HISS run on B4CO4 (I-4) finished: computed minimum direct band gap = 8.282 eV
hybrid DFT (HSE06) run on ilmenite-type calcium metastannate, P dopant on a Sn site, 1 in every 8 substituted finished: substitution energy = 2.01 eV
TPSS run on AsAu2RbS4 (I222) finished: computed minimum direct band gap = 1.698 eV
rVV10 run on S6Se2Sn3Ti (P-3m1), neutral Se monovacancy, pure-element reservoirs, 36-atom supercell finished: defect formation energy = 0.86 eV
DFT (LDA) run on CNY4 (Imma), (110) facet, t_film = 10.0 Å (remark: doubtful: it includes the strain energy of another functional's geometry) finished: E_surf = 1.21 J m⁻²
DFT (PBEsol) run on Ag2Cl5FSn (I4mm) finished: electron band mass = 0.46 m_0
DFT (r2SCAN) run on LaMgNi2P2 (P-3m1), Al dopant on a Mg site, 1 in every 4 substituted finished: lattice constant a = 3.978 angstrom, unit cell dimension c = 6.930 angstrom, mean distance between the dopant and its 12 nearest neighbours = 2.598 angstrom, relative change in volume per atom = -1.110 %
PET-OMat-S (machine-learned potential) run on CrIr6V (P-6m2), Co dopant on an Ir site (site 2 of 2), 1 in every 18 substituted finished: substitution energy = 0.47 eV
PET-OMat-S (machine-learned potential) run on Cs2Se2SnTe2Zn (C2) finished: aggregate shear-wave velocity VS = 1.185 km s⁻¹, elastic-constant Debye temperature TD = 117.7 K
DFT (r2SCAN) run on Pb3CdSSe3 (P1), Cu substituting for Cd, 1 in 4 finished: lattice constant a = 4.223 angstrom, lattice parameter b = 7.402 angstrom, unit cell dimension c = 7.341 angstrom, relative change in volume per atom = -0.344 %
r²SCAN+D3(BJ)-ATM run on Pt5Rh4 (I4/mmm), (100) facet, t_film = 8.2 Å finished: workfunction = 4.77 eV
HISS run on N3Ti4 (I4/mmm), (100) facet, t_film = 4.2 Å (remark: doubtful) finished: workfunction = 2.80 eV